formula	space group	method	E_surf [J/m2]
SnSi2O5(0 1 0)	P21/c	r2SCAN	0.30